Computed values

| Compound | Symmetry | Functional | Harmonic average of the effective mass of holes over crystal directions [m0] |
|---|---|---|---|
| LiNbRhTl | F-43m | MS0 | 0.345 |